Compound & System & Theory & Remark & Result \\
\hline
the reaction Ru(CH3C(O)CHC(CH2)O)* → Ru* + CH3C(O)CHC(CH2)O* on Al/Ru-terminated RuAl(110) & - & RPBE//rev-vdW-DF2 & this method puts whole depositions too far uphill & ΔE of reaction with adsorbates at infinite separation 0.36 eV \\
reaction Al(Me-amd)I2* → Al(Me-amd)I* + I* on Al/Cu-terminated η2-CuAl(001) (axes b < c < a) & Me-amd: N,N'-dimethylacetamidinate & r²SCAN+rVV10//rev-vdW-DF2 & this method puts whole depositions too far uphill & ΔE of reaction with adsorbates at infinite separation -0.24 eV \\
the reaction HCHO* → HCO* + H* on Mo(110) precovered with 2.3 acac per nm² & 1.75 nm² cell, acac: acetylacetonate & RPBE//rev-vdW-DF2 & not checked against measurements; the layer rearranges into a higher form than its reference, and a lower one may exist; the layer has a lower arrangement that the search missed & ΔE of reaction with adsorbates at infinite separation -0.50 eV \\
CH3CH(a) → CH3C(a) + H(a) on HfN(100)-Hf/N & - & RPBE//rev-vdW-DF2 & not checked against measurements & ΔE of reaction with adsorbates at infinite separation 0.72 eV \\
amorphous La2Si2O7 & reaction Si-O + NH3 → Si-NH2 + H-O of one molecule with one Si-O bond, at one 1.64 Å bond picked for a low product, with the attacked Si bonded to 4 O, and the leaving O to 1 Si and 2 La at angles of 86° and 165° to the bond & r²SCAN on r²SCAN+rVV10 geometries & the same calculation in r2SCAN+rVV10 missed its lab check on reaction energies; a learned potential made the glass; other bonds change too; the search is unsure in glasses with a metal & reaction energy ΔE referenced to the isolated molecule and the bare glass, negative if favorable 0.01 eV \\
4H-SiC(000-1), with one H on each top C atom & etch step (*Si)3CH + NF2(g) → (*Si)3C• + NHF2(g) (NF2• taking H), 0.98 nm² cell & rev-vdW-DF2//r²SCAN+rVV10 & not checked against measurements; on the hexagonally stacked one of this polytype's two terraces; the product is barely a minimum & relative energy of the adsorbed product state (separated reactants = 0) 0.55 eV; energy required to desorb the volatile reaction product 0.53 eV \\
the reaction ZrI4* + AlI3* → AlI4* + ZrI3* on Al-terminated D023-ZrAl3(110) & - & r²SCAN+rVV10//rev-vdW-DF2 & this method puts whole depositions too far uphill & ΔE of reaction with adsorbates at infinite separation 1.44 eV \\
SiBrCl2* → SiBrCl* + Cl* on Si-terminated ZrSi2(021) (c < a < b) & - & rev-vdW-DF2 & not checked against measurements & ΔE of reaction with adsorbates at infinite separation -0.70 eV \\
reaction SiH2I2* → SiH2I* + I* on Si-terminated IrSi(011) (axes b < a < c) precovered with 8.3 I per nm² & lateral cell area: 1.57 nm² & RPBE//rev-vdW-DF2 & not checked against measurements; the layer rearranges into a higher form than its reference, and a lower one may exist; an adsorbed state may be short-lived & ΔE of reaction with adsorbates at infinite separation 2.56 eV \\
(2×1)-reconstructed Si(100) carrying one Br on every dimer atom & etch step (*Si)2SiBr2 + Br(g) → (*Si)SiBr3 + *Si• (Br• breaking the Si-Si back bond; once the site has reacted with 1 Br2), A = 1.18 nm² per surface cell & HSE06-D3(BJ)//r²SCAN+rVV10 & not checked against measurements; includes the strain of a crowded layer; one ligand starts as a bridge to another atom; other bonds change too; without the halogen atom's spin-orbit coupling & reaction energy referenced to the separated reactants -1.39 eV \\
reaction Ir(MeCp)(chd)* + H* → Ir(chd)* + MeCpH* on Ir(100) & MeCpH: 1-methylcyclopentadiene, chd: 1,3-cyclohexadiene & RPBE//rev-vdW-DF2 & this method puts whole depositions too far uphill; an adsorbate's ring lies on the surface, and has nearly left its metal & ΔE of reaction with adsorbates at infinite separation -0.78 eV \\
H2* + F* ⟶ HF* + H* over the Si termination of HfSi(210) (axes b < c < a) & - & optB88-vdW//rev-vdW-DF2 & not checked against measurements & ΔE of reaction with adsorbates at infinite separation 1.40 eV \\
elementary step Al(CH3)3* ⟶ Al(CH3)2* + CH3* on Al3Ta(110) (Al termination) precovered with 8.6 CH3O/nm² & lateral cell area: 1.4 nm² & optB88-vdW//rev-vdW-DF2 & this method puts whole depositions too far uphill; an adsorbed state may be short-lived; the surface itself rearranges; the layer rearranges into a higher form than its reference, and a lower one may exist; the layer has a lower arrangement that the search missed & ΔE of reaction with adsorbates at infinite separation -0.32 eV \\
H2O* → OH* + H* step on ruthenium(10-15) carrying 2.4 preadsorbed N,N'-dimethylacetamidinate (Me-amd) ligands per nm² & 1.69 nm² cell, Me-amd: N,N'-dimethylacetamidinate & optB88-vdW//rev-vdW-DF2 & not checked against measurements & ΔE of reaction with adsorbates at infinite separation -0.64 eV \\
otherwise clean silicon (001)-(2×1) surface whose top atomic layer is germanium & reaction PHC(CH3)3* → PH* + H* + CH2C(CH3)2(g) (β-hydride elimination; the group's β H atom goes to a surface Ge atom that is two bonds from its site) at the two atoms of one dimer (Ge-PHC(CH3)3 and Ge-H), lateral cell area of 2.36 nm² & r²SCAN+rVV10 & not checked against measurements & energy change of reaction, final state = separated products 1.58 eV; reaction energy, final state = products on the surface before desorption 1.12 eV; energy cost of desorbing the gaseous product from the surface 0.46 eV \\
otherwise H-covered Ge(001)-2×1 & reaction SiH2CH3* + H* → SiH2* + CH4(g) (elimination from an adsorbed fragment; the group's CH3 leaves with the other site's H) at the two atoms of one dimer (Ge-SiH2CH3 and Ge-H), 2.56 nm² cell & rev-vdW-DF2//r²SCAN+rVV10 & not checked against measurements & reaction energy to infinitely separated products (best site among those sampled) 0.86 eV \\
SiHCl3* → SiHCl2* + Cl* over RuSi(110) in the CsCl structure type, Ru/Si-terminated, carrying 3.1 PF3/nm² & lateral cell area: 0.97 nm² & RPBE//rev-vdW-DF2 & not checked against measurements & ΔE of reaction with adsorbates at infinite separation 0.31 eV \\
reaction H2* + I* → HI* + H* on Sc/Si-terminated ScSi(010) (axes c < a < b) & - & r²SCAN+rVV10//rev-vdW-DF2 & not checked against measurements & ΔE of reaction with adsorbates at infinite separation 2.01 eV \\
hydroxylated monoclinic ZrO2(-111) with 2.3 singly coordinated (terminal) OH, 2.3 bridging OH and 2.3 H2O per nm² & reaction O-H* + InMe3 → O-InMe2* + CH4 (first ligand exchange), lateral cell area of 1.33 nm² & ωB97M-V//r²SCAN+rVV10 & not checked against measurements & reaction energy ΔE, separated reactants → separated products -2.23 eV; energy change from separated reactants to products still adsorbed on the surface -2.44 eV; energy cost of desorbing the gaseous product from the surface 0.21 eV \\
the reaction Ta((CH3)3CN)(N(CH3)2)2* → Ta((CH3)3CN)(N(CH3)2)* + N(CH3)2* on N-terminated ε-TaN(10-11) & - & RPBE//rev-vdW-DF2 & this method puts whole depositions too far uphill & ΔE of reaction with adsorbates at infinite separation -0.22 eV \\
reaction Ti(CH3CH(CH3)O)4* → Ti(CH3CH(CH3)O)3(CH3C(CH3)O)* + H* on Si/Ti-terminated C54-TiSi2(131) (axes a < b < c) & - & r²SCAN+rVV10//rev-vdW-DF2 & this method puts whole depositions too far uphill & ΔE of reaction with adsorbates at infinite separation 0.24 eV \\
a-InGaZnO4 (6.9 OH/nm²) & reaction OH* + HCOOH → O2CH* + H2O (surface group's replacement), lateral cell size 1.16 nm² & rev-vdW-DF2//r²SCAN+rVV10 & not checked against measurements; one patch of a glass that a learned potential made & overall reaction energy ΔE (isolated reactants → isolated products) -0.48 eV; relative energy of the adsorbed product state before desorption (separated reactants = 0) -1.12 eV; ΔE for desorption of the volatile product 0.64 eV \\
hydroxylated rutile SnO2(110), with 4.7 terminal OH and 4.7 bridging OH per nm² & reaction O-H* + Ti(NMe2)4 → O-Ti(NMe2)3* + HNMe2 (first ligand exchange), 1.29 nm² cell & r²SCAN+rVV10 & not checked against measurements; sensitive to the slab's thickness & reaction energy ΔE, separated reactants → separated products -0.92 eV; energy change from separated reactants to products still adsorbed on the surface -1.73 eV; energy cost of desorbing the gaseous product from the surface 0.81 eV \\
the reaction SiH2OCH(CH3)2* → SiHOCH(CH3)2* + H* on Si/Ti-terminated Ti5Si3(0001) & - & rev-vdW-DF2 & not checked against measurements; the program warned about an electronic state & ΔE of reaction with adsorbates at infinite separation -0.77 eV \\